Calculated properties

With HSE06 ΔSCF on r2SCAN+rVV10 geometries, we obtain for a C atom (in C13H17Hf; bonded to 3 H and Hf) of the adsorbed product of the step O-H* + Hf(MeCp)2Me(OMe) → O-Hf(MeCp)2Me* + MeOH on hydroxylated monoclinic HfO2(-111) surface (2.3 terminal OH/nm², 2.3 bridging OH/nm²) (adsorption density 0.76 nm⁻²) (remark: its lab check passed, but had no case like this; the product may have lower forms) a binding energy Eb of the carbon 1s level with respect to the vacuum level of the surface without adsorbates (calibrated to one measured line) of 288.11 eV.